First-principles data

| compound | symmetry | case | method | remark | ΔEf [eV/atom] | experiment |
|---|---|---|---|---|---|---|
| PbCdI4 | P3m1 | - | LDA | - | -0.95 | - |
| Ti2Co3Ag | R-3m | - | GGA-PBE | - | 0.00 | - |
| PbTiTa2Se8 | Cm | - | GGA-PBEsol | - | -0.57 | - |
| SrCaZr2O6 | P4/mmm | - | MACE-MPA-0 (machine-learned potential) | - | -3.29 | - |
| Hf3V3Al6C10 | P-3m1 | - | GGA-PBEsol | - | -0.37 | - |
| WMo3S8 | Pmm2 | - | r2SCAN+D3(BJ) | - | -1.05 | - |
| ZnTe | - | - | WC | - | -0.26 | formation enthalpy = -30 kcal/mol, or -0.65 eV/atom (298 K) |
| NbW | Pm-3m | - | GGA-PBEsol | - | -0.05 | - |
| Nb3V2CN4 | Amm2 | - | MS2 | doubtful: it includes the strain energy of another functional's geometry | -1.00 | - |
| Ge2SbScTe5 | P3m1 | - | r²SCAN | doubtful: it includes the strain energy of another functional's geometry | -0.43 | - |
| HfTaC2 | R-3m | - | r²SCAN | doubtful: it includes the strain energy of another functional's geometry | -1.00 | - |
| BaCaZr2O6 | Fm-3m | - | GGA-PBE | - | -3.22 | - |
| wurtzite ZnS | P63mc | started as wurtzite | rev-vdW-DF2 | doubtful: it includes the strain energy of another functional's geometry | -0.92 | ZnS (zinc blende, F-43m): formation enthalpy = -203 kJ/mol (298 K) |
| Cd2SeTe | R3m | - | PET-OMat-S (machine-learned potential) | - | -0.53 | - |
| rock-salt AlAs | - | - | r²SCAN | - | -0.27 | AlAs (cubic, F-43m): formation enthalpy = -116.3 kJ/mol, or -0.6027 eV/atom (298 K) |
| Pr2YFe13C2 | P6/mmm | - | GGA-PBE | - | -0.03 | - |
| Li6S2HCl | C2 | - | optB88-vdW | doubtful: it includes the strain energy of another functional's geometry | -1.30 | - |
| Ca2GaIn | Amm2 | - | GGA-PBEsol | - | -0.47 | - |
| WMo3SeTe7 | Pm | - | rev-vdW-DF2 | - | -0.23 | - |
| Ru4NiSi10 | I4/m | - | MACE-MPA-0 (machine-learned potential) | - | -0.40 | - |
| Pb2HfTiO6 | P4/mmm | - | WC | doubtful: it includes the strain energy of another functional's geometry | -2.46 | - |
| In3Ga5Sb8 | Pm | - | r2SCAN+D4 | doubtful: it includes the strain energy of another functional's geometry | -0.18 | - |
| HfGeN2 | P4/mmm | - | GGA-PBEsol | - | -0.70 | - |
| Cd2InGaAl2O8 | Pm | - | MACE-MPA-0 (machine-learned potential) | - | -2.05 | - |